Computed values

Q: What does TPSS give for MnSnF6 in Fm-3m (remark: not the ground state)?
A: The E_f is -2.49 eV atom⁻¹.

Task: estimate the r2SCAN+rVV10 result for NiNbGe in P63mc.
Answer: E_f -0.46 eV atom⁻¹

Q: What does r2SCAN-L give for Al5N4Sb in I-4m2?
A: The E_f is -1.05 eV atom⁻¹.

Q: What does optB88-vdW give for Sc4N3 in I4/mmm (remark: doubtful: it includes the strain energy of another functional's geometry)?
A: The E_f is -1.93 eV atom⁻¹.

Task: estimate the r2SCAN result for NbCoAg in P63/mmc.
Answer: E_f 0.35 eV atom⁻¹

Q: What does PBEsol give for WAlO4 in P21/c?
A: The E_f is -2.43 eV atom⁻¹.

Q: What does OFR2 give for Zn3PbS2Se2 in Cmm2?
A: The E_f is -0.64 eV atom⁻¹.

Q: What does MS1 give for Al3RuNb2 in P63/mmc (remark: doubtful: it includes the strain energy of another functional's geometry)?
A: The E_f is -0.50 eV atom⁻¹.